Computed values

* Sr₂CoNbO₆ in Fm3̄m, No. 225, temperature: 300: self-consistent phonons (a learned potential corrected by r2SCAN+U, on DFT's structure as the potential relaxed it when warm) lowest static phonon frequency in the supercell at 300 K (SCPH, potential corrected to r2SCAN+U) 77 1/cm, static frequency of the softest cell-doubling phonon at 300 K (SCPH, r2SCAN+U-corrected potential) 97 1/cm, static frequency of the lowest Γ-point optical phonon at 300 K (SCPH, r2SCAN+U-corrected potential) 78 1/cm, degree of anharmonicity σ at 300 K with zero-point vibrations, from SCPH using a potential corrected to r2SCAN+U 0.17, volume per atom at 300 K from SCPH with an r2SCAN+U-corrected potential 11.86 Å3/atom, lattice vibrational free energy F_ph(300 K) within SCPH (MLFF corrected to r2SCAN+U) 36.1 meV per atom
* SbTe₅ (001) surface in P2/m, No. 10: r2SCAN+rVV10 γ_surf 0.36 J m⁻²
* MgGa₂SnN₄ in Pc, No. 7, neutral V_{N} defect: r²SCAN (remark: unsure) vacancy-induced change in total magnetic moment 0.00 μB
* ordered LiTa₀.₅Nb₀.₅O₃ (011̄5) surface in R3, No. 146: r²SCAN γ_surf 1.25 J m⁻²
* Ca(SeCN)2 in C2/c, gap: HSE06, wavelength: 589, thickness: 500: r²SCAN calculated Kane energy E_P of the lowest direct interband transition 0.00 eV
* Ag₈Ga₇BSe₈S₈ in P1, No. 1: r2SCANh magnetization M 0.00 μB per atom
* In₂SnTe (110) surface in P4̄m2, No. 115: r²SCAN γ_surf 0.46 J m⁻²
* CuGaGeTe₄ in I4̄, No. 82: r2SCAN+rVV10 magnetization M 0.00 μB per atom